First-principles data

Compound	Space group	System	Theory	Result
trigonal Li3Fe2GaO6	P-3m1	-	r2SCAN+U	volume 9 Å³/atom
orthorhombic TlAl2F7	Cmcm	-	r2SCAN+rVV10	density 4.92 g/cm³; energy above competing phases 15 meV/atom; cohesive energy 5.13 eV/atom
RhGeO4	I41md	double counting: following, kelvin: 600	PBEsol+DMFT at 600 K, paramagnetic	paramagnet's gap by DMFT 0.0 eV; paramagnet's largest lasting local moment along one axis by DMFT 0.6 μB; largest instantaneous local moment along one axis by DMFT 1.39 μB
V5Re2B8	Immm	-	PBE	formation energy -0.7 eV/atom